First-principles data

| Compound | System | Functional | Remark | Result |
|---|---|---|---|---|
| amorphous SiO2 surface at a coverage of 4.1 OH per nm² | Hf atom (in a molecule with no bond to the surface; bonded to O and 11 C) of intact adsorbed Hf(MeCp)2Me(OMe), adsorbate coverage of 0.69 per nm² | HSE06 ΔSCF on r2SCAN+rVV10 geometries | not checked against measurements; one small patch, and a learned potential made the glass; the surface is metastable, as it has a lower form; less sure for a transition metal in a compound | core-level Hf 4f7/2 binding-energy shift (relative to Hf bonded to O and 11 C in gaseous Hf(MeCp)2Me(OMe)) 0.47 eV |
| hydroxylated (-111) surface of monoclinic HfO2 with 2.3 terminal and 2.3 bridging OH groups per nm² | surface Hf atom (bonded to 6 O, and to F of the adsorbate; 1.9 Å below the adsorbate-free surface's top heavy atom; one of 2 alike) beside intact adsorbed octafluorocyclobutane, adsorbate coverage of 0.76 per nm² | r2SCAN ΔSCF on r2SCAN+rVV10 geometries | its lab check passed, but had no case like this; less sure for a transition metal in a compound | Hf 4f7/2 core-level shift with respect to the substrate line 0.19 eV; initial-state contribution to the substrate-referenced hafnium 4f7/2 binding-energy shift 0.13 eV; ΔBE_final(Hf 4f7/2) vs. substrate peak 0.06 eV |
| β-Si3N4(0001) with 6.0 NH2 and 6.0 NH per nm² | Hf atom (in Cl2H3HfN2; bonded to 2 N and 2 Cl, and to 4 N of the surface) of the adsorbed product of the step N-HfCl3* + N2H4 → N-HfCl2(NHNH2)* + HCl (earlier: HfCl4 binds at N-H and loses Cl as HCl), coverage 0.67 per nm² | HSE06 ΔSCF on r2SCAN+rVV10 geometries | not checked against measurements; the product may have lower forms; less sure for a transition metal in a compound | ΔEB(Hf 4f7/2) relative to Hf bound to 4 Cl in HfCl4(g) -4.30 eV |
| bare Co(0001) surface | Hf atom (bonded to 4 Cl, and to 3 Co of the surface) of intact adsorbed HfCl4, adsorbate coverage of 1.19 per nm² | r2SCAN ΔSCF on r2SCAN+rVV10 geometries | not checked against measurements; about the mean of a spin-split line; less sure for a transition metal in a compound | hafnium 4f7/2 core-electron binding energy shift (ΔCEBE) from Hf bonded to 4 Cl in gaseous HfCl4, after addition of the work function of the surface without adsorbate -3.63 eV; Hf 4f7/2 binding-energy shift excluding final-state relaxation, with the pre-adsorption surface work function added (reference: Hf bonded to 4 Cl in gas-phase HfCl4) -0.58 eV; Hf 4f7/2 binding-energy shift due to final-state effects, relative to hafnium bonded to 4 chlorine atoms in gaseous HfCl4, after adding the work function of the surface without adsorbates -3.05 eV |
| O-covered Mo(110) (0.50 ML, threefold sites, 2×1) | Hf atom (bonded to 12 C) of intact adsorbed HfCp2Me2, adsorbate coverage of 0.89 per nm² | RPBE ΔSCF on r2SCAN+rVV10 geometries | not checked against measurements; at best metastable, as a reacted form is lower; less sure for a transition metal in a compound | core-level Hf 4f7/2 binding-energy shift (relative to Hf bonded to 12 C in gaseous HfCp2Me2, after adding the adsorbate-free surface's work function) -0.12 eV |